First-principles data

Task: estimate the GGA-PBEsol result for the (10-10) surface plane of hexagonal CSi in P6₃/mmc, No. 194 (d_slab = 9.9 Å).
Answer: surface energy 3.34 J m-2
Experiment gives CSi (phase not stated) a mean surface energy of 2.8 J/m² (ceramic).